Calculated properties

With LC-ωPBE-D3(BJ)/SMD//B3LYP-D4, we obtain for the aqueous oxidation of the Ge-Si bond of Ge(SiH3)2(OH)-SiH3 (a cluster model of SiGe) by H2O2 with NH3 (3 further explicit waters, etchant at 1 mol/L, its parts already together, multistep oxidation) (remark: this method missed its lab check; the change with temperature is unreliable; ωB97M-V's barriers for Ge and SiGe are far above those from measured etch rates) a log10(k_Eyring/s⁻¹) per bond at 80 °C with 1 mol/L pre-associated etchant of -0.7.
Calculations on Hf-site Pd (PdHf) in baddeleyite-type HfO2 (charge -1, spin 1/2, about C1 symmetry, nucleus: O with 2 Hf at 1.99 to 2.06 Å and 1 Pd at 2.22 Å, 2.22 Å from the atom with the most spin) with r2SCAN on HSE06 geometries (remark: in a test radical the isotropic part was over 25% off the all-electron value) yield a ¹⁷O A_iso of -97.3 MHz and a ¹⁷O anisotropic hfi parameter (A∥ − a)/2 of -21.3 MHz.
Calculations on the reaction N2H4(g) + H* → N2H3* + H2(g) (exchange with a surface group; the molecule's H atom bonds to the surface group's H atom, and the rest of the molecule stays on the surface) at a surface Al atom on H-covered AlN(0001) surface (H on three of every four top atoms, 1.00 nm² cell) with r2SCAN+rVV10 (remark: its k-points omit Γ, so the gap may be too wide; other bonds change too) yield a calculated gap between the highest occupied and lowest unoccupied levels of the reacted thin slab (surface states included, any gaseous product removed) of 4.25 eV.
With rev-vdW-DF2//r2SCAN+rVV10, we obtain for the reaction CH3(g) + H* → CH4(g) (abstraction by a radical) at a surface In atom on H-covered InN(0001) (H on three top atoms in four, 1.30 nm² cell) (remark: not checked against measurements; its electronic state is in doubt) a reaction energy after desorption of the gaseous product, relative to the separated reactants of -2.39 eV, a reaction energy to the adsorbed product state, referenced to the separated reactants, before desorption of -2.61 eV and a desorption energy of the volatile product of 0.22 eV.
With ωB97M-V/SMD//B3LYP-D4, we obtain for the first transition state in the aqueous cleavage of the Si-O bond of Si(CH3)2(OH)-OH (a cluster model of a low-k organosilicate) by water (3 further explicit waters, in pure water, associative path; at this point: Si-O forms and 3 H transfers) a WBI of the Si–O bond to the leaving group of 0.62, an intrinsic atomic orbital partial charge on the central silicon atom of 1.67 e, an IAO atomic charge on the departing O atom of -0.84 e and a WBI of the forming Si–O bond of 0.48.
With r2SCAN with HSE06 band edges + a polaron self-interaction correction, we obtain for Ag on Pb's site in Pb2ZrTiO6 in R3m (on the 3a site with 9 O neighbours at a mean 2.77 Å) (remark: less sure for a partly filled d or f shell; a charge may not be stable; the host's gap is unsure; this method missed its lab check) a (0/+) thermodynamic transition level above the valence band edge of 0.71 eV, a (0/+) thermodynamic transition level below the conduction band edge of 3.17 eV, a (-/0) thermodynamic transition level above the valence band edge of 0.83 eV and a (-/0) thermodynamic transition level below the conduction band edge of 3.05 eV.
Calculations on the P21/c monoclinic phase of Hf0.25Zr0.75O2 with Y dopants at 12.5% of cation sites and charge-neutralizing O vacancies at 3.12% of sites (zero stress, one Zr21Hf7Y4O62 special quasirandom structure (SQS)) with PBEsol (remark: not checked against measurements; a more distorted form of the stress-free polar phase is lower) yield a total energy difference with respect to the polar Pca2_1 polymorph of -46.2 meV per formula unit.
Calculations on one NH3 molecule in vitreous TiSi2O6 (guest stationary in the most stable position of one cell, its centre 2.26 Å from the nearest atom of the empty glass, nearest guest–host pair H–O at 1.79 Å) with r2SCAN+rVV10 (remark: a learned potential made the glass; bonds of the glass change) yield an atoms-in-molecules (AIM) net molecular charge of 0.15 e, a maximum bond length in the molecule of 1.032 angstrom, a largest atomic displacement u_max (glass atoms only) of 0.82 angstrom and a glass strain energy of 0.75 eV.
Calculations on the dissociation of adsorbed RuOF4 into adsorbed RuOF3 and F on C2H5-precovered Ru(0001) (4.9 C2H5 per nm²) (periodic surface cell of 1.02 square nanometres) with harmonic transition-state theory on r2SCAN+rVV10//rev-vdW-DF2 (remark: the same calculation in rev-vdW-DF2 missed its lab check on clean surfaces' barriers; the layer has a lower arrangement that the search missed; the layer rearranges into a higher form than its reference, and a lower one may exist; the search may have missed a lower arrangement of the layer; the barrier may be far too high, as the top wasn't joined to the reactant; any barrier to entering the layer is left out; no saddle, as the path falls straight to the products; may be too fast, as any rise to the separated fragments isn't counted) yield a log10 of the reactive uptake coefficient at 300 °C, excluding site blocking by the layer of 0.0.
With HSE06 on r2SCAN+rVV10 geometries, we obtain for vacancy-compensated Sc-doped zinc-blende Zn0.67Mg0.33O (Sc on 4.17% and vacancies on 2.08% of cation sites) (zero stress, one Zn29Mg16Sc2O48 special quasirandom structure (SQS)) (remark: not checked against measurements) an energy difference from the wurtzite phase, E − E_wurtzite of 46.3 meV per formula unit.
Calculations on gaseous Rh(O2CH) (name: (formato)rhodium) with binary-encounter-Bethe (BEB) theory on G0W0 levels//ωB97X-D3(BJ) (remark: not checked against measurements) yield a σ_ion (total, electron impact, 10 eV) of 0.183 Å², a σ_ion (total, electron impact, 12 eV) of 0.979 Å², a σ_ion (total, electron impact, 15 eV) of 2.54 Å², a σ_ion (total, electron impact, 20 eV) of 5.06 Å², a σ_ion (total, electron impact, 30 eV) of 8.49 Å² and a σ_ion (total, electron impact, 50 eV) of 11.4 Å².
Calculations on the reaction AlH3Br* → AlH3* + Br* on Al-terminated D023-ZrAl3(110) with harmonic transition-state theory on RPBE//rev-vdW-DF2 yield a log10 kf(200 °C) in s⁻¹ of 11.3, a log10 kf(300 °C) in s⁻¹ of 11.5, a log10 kf(400 °C) in s⁻¹ of 11.7 and a log₁₀(k_−1/s⁻¹), reverse step, per site with θ = 1 for each reacting adsorbate, T = 300 °C of 8.0.
Calculations on gaseous RuI2(CO)3 (name: tricarbonyldiiodoruthenium) with binary-encounter-Bethe (BEB) theory on G0W0 levels//ωB97X-D3(BJ) (remark: not checked against measurements) yield an electron-impact ionisation rate coefficient for Maxwellian electrons at kT = 2 eV of 1.3e-15 m³/s, an electron-impact ionisation rate coefficient for Maxwellian electrons at kT = 3 eV of 8.7e-15 m³/s, an electron-impact ionisation rate coefficient for Maxwellian electrons at kT = 5 eV of 4.6e-14 m³/s and an electron-impact ionisation rate coefficient for Maxwellian electrons at kT = 10 eV of 2e-13 m³/s.
With r2SCAN molecular dynamics, we obtain for one impact of a neutral 50 eV Ar atom on monolayer of MoS2 (incident at 75° from the normal, on a line that passes 1.18 Å from S at the top and 0.63 Å from S at the top, slab at 0 K, depths below the host's highest atom, negative above it) (remark: one trajectory, not a mean) an instantaneous separation r between the projectile and its nearest neighbour at 25.9 fs of 2.74 angstrom, an instantaneous separation r between the projectile and its nearest neighbour at 30.1 fs of 2.63 angstrom, an instantaneous separation r between the projectile and its nearest neighbour at 55.6 fs of 2.13 angstrom, an instantaneous separation r between the projectile and its nearest neighbour at 61.7 fs of 1.88 angstrom, an instantaneous separation r between the projectile and its nearest neighbour at 73.4 fs of 2.48 angstrom and an instantaneous separation r between the projectile and its nearest neighbour at 95.6 fs of 3.29 angstrom.
With LAK on r2SCAN geometries, we obtain for a Ga atom (bonded to 5 O; 3.62 Å from the defect) at an O vacancy (charge +2; the missing O was bonded to 2 In, 1 Ga and 1 Zn; nearest metals In at 2.0 Å, Zn at 2.0 Å, In at 2.4 Å, Ga at 2.6 Å and Ga at 3.6 Å) in amorphous In-Ga-Zn oxide (In:Ga:Zn = 2:3:1) (remark: such values missed their lab check; a learned potential made the glass) a C_Q(⁷¹Ga) of -12.8 MHz.
With r2SCAN, we obtain for a missing C atom near the SiO2/4H-SiC(1-100) interface (1.2 Å into the 4H-SiC from interface 2, at a site bonded to 4 Si, Fermi level at the VBM of 4H-SiC, against graphite) (remark: one site in one model; not checked against measurements) an E_f (q = +1) of 3.39 eV, an E_f (q = 0) of 4.44 eV and an E_f (q = -1) of 6.76 eV.
Calculations on In-site Li (LiIn) in tetragonal ordered In0.5Al0.5P in P-4m2 with r2SCAN (remark: this charge state isn't settled) yield a QTAIM charge of the Li atom with the defect in the +4 charge state of 0.87 e and a QTAIM charge of the Li atom with the defect in the -2 charge state of 0.86 e.
With RPBE, we obtain for IrSi in Pnma (MnP-type structure, axes b < a < c, in shear on (100) along [010], other stresses relaxed) a true shear stress τ at γ = 1.4% of 1.27 GPa, a true shear stress τ at γ = 3.5% of 3.09 GPa, a true shear stress τ at γ = 7% of 5.55 GPa, a true shear stress τ at γ = 10.5% of 7.01 GPa, a true shear stress τ at γ = 14% of 7.71 GPa and a true shear stress τ at γ = 17.5% of 8.07 GPa.
Calculations on the reaction Si-O + CH3OH → Si-OCH3 + H-O of one molecule with one Si-O bond in organosilicate glass (SiCOH) with CH2 as a quarter of its bridges (modelled as Si32C16O48H32) (at the bond with the lowest transition state found) with PBE0-D3(BJ) on r2SCAN+rVV10 geometries (remark: barely checked against measurements; the glass is a bond-switching model; probably about 0.2 eV too low, to judge by coupled cluster on molecules) yield an activation energy relative to the molecule's lowest-energy state next to the bond of 1.34 eV.
Calculations on a Zn atom (bonded to 4 O at 1.95 to 1.99 Å) (the higher in coupling of 2 such) in Ga-Zn-O in the amorphous phase (Ga:Zn at. ratio 1:5) (defect-free quenched configuration #7) with LAK on r2SCAN geometries (remark: such values missed their lab check; a learned potential made the glass) yield a ⁶⁷Zn NQCC (C_Q) of 14.3 MHz.
With PBE0-D3(BJ) on r2SCAN+rVV10 geometries, we obtain for the reaction Hf-O + HBr → Hf-Br + H-O of one molecule with one Hf-O bond in amorphous HfAl2O5 (at one 2.11 Å bond picked for a low transition state, with the attacked Hf bonded to 7 O, and the leaving O to 3 Hf and 1 Al at angles of 93°, 105° and 150° to the bond) (remark: a learned potential made the glass) a calculated supercell bandgap at the Γ point prior to insertion of the molecule of 6.58 eV.
With r2SCAN, we obtain for an O atom (bonded to 3 Ga; 3.65 Å from the defect) at an O vacancy holding two H (charge 0; as two H on metals; the missing O was bonded to 3 Ga; nearest metals Ga at 1.6 Å, Ga at 2.0 Å, Ga at 2.1 Å, Ga at 3.0 Å and Ga at 3.6 Å) in amorphous-phase Ga2O3 (remark: such values missed their lab check; a learned potential made the glass) an oxygen-17 quadrupolar coupling C_Q of 5.27 MHz and an asymmetry ηQ of the quadrupole coupling tensor of 0.30.
Calculations on intact adsorbed GaCl3 on bare α-Al2O3(0001) (coverage 0.73 per nm²) with r2SCAN on r2SCAN+rVV10 geometries yield a ΔE_vac (adsorbate-covered minus adsorbate-free surface) of 0.28 eV.
With rev-vdW-DF2, we obtain for the reaction Ir(C2H4)2(Cp)* → Ir(C2H4)2* + (Cp)* on Ir(111) precovered with 3.7 NH per nm² (1.61 nm² cell) (remark: the layer has a lower arrangement that the search missed; the search may have missed a lower arrangement of the layer; a lower path, on which other bonds change too, may exist; the saddle is mainly another motion than the bond's breaking) a breaking Ir-C bond distance at the TS of 2.17 angstrom, an abs(ν_imag) at the TS, rigid slab of 86 cm-1, a q_ads(TS), net Bader charge of 0.04 e and a ΔZPE‡ (forward) of -0.14 eV.